First-principles data

* PtS₈SnZr₂ (P3̄m1): HLE16 calculated max. energy gap near EF 0.875 eV, calculated gap between the highest occupied and lowest unoccupied levels 0.875 eV
* AsIn₂Sb (P4/nmm), (100) surface plane, 11.3 Å slab: HSE06 hybrid DFT work function Φ 4.3 eV
* Hg₂S₃TeZn₂ (P3m1): GGA-PBEsol (remark: without LO-TO splitting) highest optical phonon frequency at Γ 317 1/cm
* SnSe5 (C2/m), sheet, 4 layers: rVV10 electron affinity (EA) 5.6 eV
* MgS₃Zn₂ (I4̄m2), (100) surface plane, 7.7 Å slab: HSE06@PBE electron affinity (EA) 3.2 eV
* Ag₄CuLa₅ (P4/mmm): r2SCAN+D3(BJ) density of states within about 0.4 eV of the Fermi energy 0.967 states/eV per atom
* La₃NbO₇ (C222₁), W substitutional on Nb (W_{Nb}), 1 in every 4 substituted: r2SCAN meta-GGA (remark: doubtful: two programs disagree under PBEsol) substitution energy 2.9 eV
* AtK₂LaO₆ (Fm3̄m), Te substitutional on At (Te_{At}), 1 in every 4 substituted: HSE06 hybrid DFT total spin magnetic moment of the cell 1 μ_B, highest spin moment of any atom 0.137 μ_B
* Cd₂N₃Ta (C2/m): r2SCAN meta-GGA ΔHf -0.3 eV/atom
* Sc5RhGa4 (P4/mmm), (110) surface, 4.7 Å film: HSE06 hybrid DFT (remark: doubtful: it includes the strain energy of another functional's geometry) specific surface energy 1.3 J/m²
* Ba₄In₂O (I4₁/amd), (001) surface plane, 15.2 Å slab: r2SCAN meta-GGA work function Φ 2.5 eV
* NbPV (P31m): HSE03 density of states within about 0.4 eV of the Fermi energy 0.507 states/eV per atom